SiGe (P6₃mc), (101̄0) plane strained biaxially by +1%
functional: GFN1-xTB (tight binding)
calculated bandgap energy: 0.35 eV
lab value: Si0.5Ge0.5 (alloy, amorphous): optical gap = 1.43 eV (film, hydrogenated a-Si,Ge:H, about 50 at.% Ge, magnetron sputtered, Tauc plot)

TlSiP (R3m), keeping the AlSiP lattice
functional: HSE06
calculated bandgap energy: 0.66 eV

zirconium tin oxide ZrSn₂O₆ (P3̄1m), keeping the ZrGe₂O₆ lattice
functional: GW (G0W0@r2SCAN)
calculated bandgap energy: 7.07 eV

calcium rhodium silicide CaRhSi₅ (P4/mmm), keeping the CaRhAl₅ lattice
functional: PBEsol
calculated bandgap energy: 0.00 eV

ZrVB4 (P6/mmm)
functional: r²SCAN
calculated bandgap energy: 0.00 eV

tantalum nickel silicide TaNi₂Si₂ (I4/mmm), keeping the HfNi₂Si₂ lattice
functional: HSE06
calculated bandgap energy: 0.00 eV

Zn₂Hg₄S₃Se₃ (P3m1), (0001) plane strained biaxially by -2.25%
functional: r²SCAN
calculated bandgap energy: 0.00 eV

intermetallic ScIrGa₂ (Cmcm), external pressure of 1.5 GPa
functional: HSE06
calculated bandgap energy: 0.00 eV